First-principles data

Calculations on Sc-doped stepped Ru(10-15) (one dopant atom on the Ru site 3.9 Å below the surface) with rev-vdW-DF2 (remark: this method missed its lab check on pure metals) yield an E_f(Sc_Ru) with respect to solid Sc and Ru of -0.55 eV.